Relaxed structures from a DFT study of CH3 adsorbed on Si-terminated tetragonal MoSi2(112) precovered with 16.9 F per nm²

They can include metastable forms and reference structures, such as a clean host or a free molecule. Learned potentials proposed many of the starting structures, and made any amorphous part.

A slab (CF21H3Mo24Si60), relaxed in rev-vdW-DF2 with the first 48 atoms held:
109
Lattice="12.8556 0 0 -3.222 9.6417 0 0 0 25" pbc="T T F"
Si 3.178 3.18 6
Si 9.606 3.18 6
Si -0.039 6.394 6
Si 6.389 6.394 6
Si 3.172 9.608 6
Si 9.6 9.608 6
Si 5.609 2.397 6.673
Si 12.036 2.397 6.673
Si 2.392 5.611 6.673
Si 8.82 5.611 6.673
Si -0.825 8.825 6.673
Si 5.603 8.825 6.673
Mo 1.581 1.583 7.321
Mo 8.009 1.583 7.321
Mo 4.793 4.797 7.321
Mo 11.22 4.797 7.321
Mo 1.576 8.011 7.321
Mo 8.004 8.011 7.321
Si 3.982 0.769 7.968
Si 10.41 0.769 7.968
Si 0.765 3.983 7.968
Si 7.193 3.983 7.968
Si 3.977 7.197 7.968
Si 10.404 7.197 7.968
Si 3.196 3.199 8.641
Si 9.624 3.199 8.641
Si -0.02 6.413 8.641
Si 6.407 6.413 8.641
Si 3.191 9.627 8.641
Si 9.619 9.627 8.641
Mo 5.597 2.385 9.289
Mo 12.024 2.385 9.289
Mo 2.38 5.599 9.289
Mo 8.808 5.599 9.289
Mo -0.836 8.813 9.289
Mo 5.591 8.813 9.289
Si 1.57 1.571 9.937
Si 7.997 1.571 9.937
Si 4.781 4.785 9.937
Si 11.209 4.785 9.937
Si 1.564 7.999 9.937
Si 7.992 7.999 9.937
Si 4 0.787 10.609
Si 10.428 0.787 10.609
Si 0.784 4.001 10.609
Si 7.212 4.001 10.609
Si 3.995 7.215 10.609
Si 10.423 7.215 10.609
Mo 3.161 3.169 11.232
Mo 9.596 3.185 11.226
Mo -0.034 6.388 11.213
Mo 3.177 9.599 11.225
Mo 9.597 9.608 11.21
Mo 6.382 6.403 11.257
Si 5.545 2.329 12.019
Si 11.957 2.407 11.982
Si 2.316 5.539 12.05
Si 8.796 5.583 12.005
Si -0.812 8.739 11.95
Si 5.573 8.797 12.045
Si 8.003 1.597 12.43
Si 4.761 4.793 12.42
Si 1.607 8.019 12.432
Si 1.533 1.56 12.487
Si -1.601 4.835 12.475
Si 8.04 8.058 12.506
Mo -2.407 7.223 13.115
Mo 3.974 0.741 13.223
Mo 10.449 0.853 13.229
Mo 7.215 4.046 13.192
Mo 0.766 3.951 13.253
Mo 4.003 7.247 13.254
Si 9.575 9.57 13.72
Si 5.881 5.841 14.207
Si 9.095 2.686 14.251
Si -0.505 6.013 14.324
Si 2.566 2.392 14.466
Si 2.517 8.949 14.464
Si -1.04 9.016 14.591
F 0.703 7.042 14.84
Si 5.241 1.729 15.046
F 6.104 3.135 14.976
Si 8.55 5.13 15
F 9.369 6.573 15.019
F 9.35 0.041 15.099
F -0.264 2.985 15.101
F 10.015 4.185 15.053
Si 2.082 4.93 15.099
F 3.075 6.254 15.057
Si 5.385 8.209 15.109
F 6.72 0.782 15.184
F 6.911 7.449 15.222
F 3.504 3.888 15.269
Si 11.586 1.7 15.423
F 8.497 2.376 15.729
F 5.487 5.489 15.747
F -0.99 5.611 15.819
F 2.013 2.058 15.953
F 2.214 8.544 16.001
F 12.439 0.592 16.25
F 8.125 5.072 16.526
C -1.072 8.748 16.453
F 4.823 1.755 16.58
F 1.638 4.952 16.621
F 4.893 8.152 16.616
F 10.812 2.298 16.684
H -1.816 7.98 16.709
H -0.077 8.413 16.778
H 1.901 0.04 16.968

A slab (CF21H3Mo24Si60), relaxed in rev-vdW-DF2 with the first 48 atoms held:
109
Lattice="12.8556 0 0 -3.222 9.6417 0 0 0 25" pbc="T T F"
Si 3.178 3.18 6
Si 9.606 3.18 6
Si -0.039 6.394 6
Si 6.389 6.394 6
Si 3.172 9.608 6
Si 9.6 9.608 6
Si 5.609 2.397 6.673
Si 12.036 2.397 6.673
Si 2.392 5.611 6.673
Si 8.82 5.611 6.673
Si -0.825 8.825 6.673
Si 5.603 8.825 6.673
Mo 1.581 1.583 7.321
Mo 8.009 1.583 7.321
Mo 4.793 4.797 7.321
Mo 11.22 4.797 7.321
Mo 1.576 8.011 7.321
Mo 8.004 8.011 7.321
Si 3.982 0.769 7.968
Si 10.41 0.769 7.968
Si 0.765 3.983 7.968
Si 7.193 3.983 7.968
Si 3.977 7.197 7.968
Si 10.404 7.197 7.968
Si 3.196 3.199 8.641
Si 9.624 3.199 8.641
Si -0.02 6.413 8.641
Si 6.407 6.413 8.641
Si 3.191 9.627 8.641
Si 9.619 9.627 8.641
Mo 5.597 2.385 9.289
Mo 12.024 2.385 9.289
Mo 2.38 5.599 9.289
Mo 8.808 5.599 9.289
Mo -0.836 8.813 9.289
Mo 5.591 8.813 9.289
Si 1.57 1.571 9.937
Si 7.997 1.571 9.937
Si 4.781 4.785 9.937
Si 11.209 4.785 9.937
Si 1.564 7.999 9.937
Si 7.992 7.999 9.937
Si 4 0.787 10.609
Si 10.428 0.787 10.609
Si 0.784 4.001 10.609
Si 7.212 4.001 10.609
Si 3.995 7.215 10.609
Si 10.423 7.215 10.609
Mo 3.175 3.178 11.204
Mo 9.608 3.17 11.226
Mo -0.045 6.399 11.228
Mo 6.371 6.379 11.236
Mo 3.178 9.604 11.215
Mo 9.591 9.618 11.26
Si 5.624 2.314 11.899
Si 12.001 2.372 12.042
Si 8.763 5.546 12.016
Si 2.313 5.623 11.981
Si -0.847 8.791 12.005
Si 5.526 8.749 12.052
Si 8.043 1.584 12.433
Si 11.213 4.815 12.433
Si 7.969 8.002 12.421
Si 1.613 1.627 12.504
Si 4.731 4.773 12.495
Si 1.616 8.054 12.48
Mo 4.031 0.805 13.128
Mo 7.189 3.951 13.226
Mo 0.804 4.066 13.224
Mo 10.425 7.258 13.189
Mo 10.436 0.818 13.256
Mo 3.975 7.168 13.262
Si 3.131 3.137 13.711
Si -0.52 5.935 14.225
Si 9.097 9.055 14.187
Si 2.698 9.22 14.359
Si 8.95 2.515 14.466
Si 5.444 2.571 14.493
Si 5.774 5.591 14.476
F 7.103 0.626 14.89
F 2.939 0.114 14.98
Si 8.46 4.941 15.05
F 9.32 6.353 14.977
F 0.396 7.361 14.993
Si 11.825 1.785 15.103
F -0.316 3.273 15.088
F 2.95 6.195 15.112
Si 5.293 8.135 15.113
Si -1.134 8.321 15.117
F 6.282 9.461 15.065
F 0.504 1.057 15.231
F 9.938 4.004 15.186
F 6.708 7.091 15.299
Si 1.958 4.897 15.416
F -1.127 5.607 15.707
F 8.721 8.716 15.745
F 2.186 8.812 15.841
F 5.23 5.204 15.947
F 8.643 2.125 16.001
F 5.38 2.409 16.087
F 2.84 3.785 16.207
F 11.334 1.724 16.613
F 8.052 4.985 16.585
F 4.84 8.154 16.632
F 1.179 5.462 16.692
C -1.457 8.275 16.939
H -2.158 7.476 17.207
H -1.866 9.239 17.271
H -0.493 8.098 17.441

A slab (F21Mo24Si60), relaxed in rev-vdW-DF2 with the first 48 atoms held:
105
Lattice="12.8556 0 0 -3.222 9.6417 0 0 0 25" pbc="T T F"
Si 3.178 3.18 6
Si 9.606 3.18 6
Si -0.039 6.394 6
Si 6.389 6.394 6
Si 3.172 9.608 6
Si 9.6 9.608 6
Si 5.609 2.397 6.673
Si 12.036 2.397 6.673
Si 2.392 5.611 6.673
Si 8.82 5.611 6.673
Si -0.825 8.825 6.673
Si 5.603 8.825 6.673
Mo 1.581 1.583 7.321
Mo 8.009 1.583 7.321
Mo 4.793 4.797 7.321
Mo 11.22 4.797 7.321
Mo 1.576 8.011 7.321
Mo 8.004 8.011 7.321
Si 3.982 0.769 7.968
Si 10.41 0.769 7.968
Si 0.765 3.983 7.968
Si 7.193 3.983 7.968
Si 3.977 7.197 7.968
Si 10.404 7.197 7.968
Si 3.196 3.199 8.641
Si 9.624 3.199 8.641
Si -0.02 6.413 8.641
Si 6.407 6.413 8.641
Si 3.191 9.627 8.641
Si 9.619 9.627 8.641
Mo 5.597 2.385 9.289
Mo 12.024 2.385 9.289
Mo 2.38 5.599 9.289
Mo 8.808 5.599 9.289
Mo -0.836 8.813 9.289
Mo 5.591 8.813 9.289
Si 1.57 1.571 9.937
Si 7.997 1.571 9.937
Si 4.781 4.785 9.937
Si 11.209 4.785 9.937
Si 1.564 7.999 9.937
Si 7.992 7.999 9.937
Si 4 0.787 10.609
Si 10.428 0.787 10.609
Si 0.784 4.001 10.609
Si 7.212 4.001 10.609
Si 3.995 7.215 10.609
Si 10.423 7.215 10.609
Mo 3.163 3.163 11.24
Mo 9.598 3.189 11.233
Mo -0.033 6.389 11.224
Mo 3.172 9.6 11.231
Mo 9.595 9.6 11.202
Mo 6.381 6.4 11.262
Si -0.798 8.737 11.843
Si 5.554 2.338 11.994
Si 11.952 2.41 11.98
Si 8.791 5.582 11.986
Si 5.569 8.797 12.041
Si 2.316 5.532 12.051
Si 8 1.597 12.435
Si 4.758 4.787 12.426
Si 1.612 8.005 12.44
Si 1.512 1.571 12.498
Si -1.597 4.841 12.487
Si 8.027 8.048 12.5
Mo -2.415 7.235 13.14
Mo 3.994 0.75 13.243
Mo 10.443 0.856 13.231
Mo 7.219 4.043 13.194
Mo 0.763 3.952 13.27
Mo 4.005 7.244 13.254
Si 9.512 9.592 13.709
Si 5.88 5.836 14.203
Si -1.076 9.08 14.243
Si 9.098 2.685 14.257
Si -0.509 6.008 14.356
Si 2.581 2.416 14.483
Si 2.545 8.949 14.451
F 0.663 7.055 14.896
F 6.12 3.144 14.989
Si 8.541 5.116 15.01
F 9.353 6.561 15.01
F 9.345 0.035 15.099
Si 5.276 1.732 15.076
F -0.265 2.979 15.125
F 10.015 4.175 15.063
Si 2.055 4.943 15.117
F 3.067 6.246 15.069
Si 5.386 8.201 15.112
F 6.744 0.79 15.204
F 6.911 7.447 15.231
F 3.476 3.865 15.312
Si 11.604 1.679 15.432
F 8.513 2.377 15.741
F 5.481 5.484 15.743
F -1.032 5.621 15.839
F 2.034 1.947 15.935
F 2.202 8.565 15.981
F 12.503 0.564 16.209
F 8.12 5.064 16.535
F 4.847 1.764 16.603
F 1.613 4.95 16.638
F 4.884 8.145 16.615
F 10.827 2.227 16.71
